Simulation summary

Task: estimate the RPBE//r²SCAN+rVV10 result for the ligand transfer F* + Al(CH3)3 → CH3* + AlF(CH3)2, which hands CH3 to a top Hf atom (originally bonded to 5 F and 1 O) on amorphous HfO2 (6.7 F nm⁻²) (periodic surface cell, 1.19 nm² in area) (remark: not checked against measurements; one patch of a glass that a learned potential made; the surface is metastable, as it has a lower form).
Answer: energy of the deepest minimum found relative to the separated reactants -0.97 eV and energy of the separated products relative to the most strongly bound state found 1.25 eV